Computed values

Q: What does DFT (PBEsol) give for SnIn6Au2 (P-3m1)?
A: The volume is 25.3 Å³ per atom.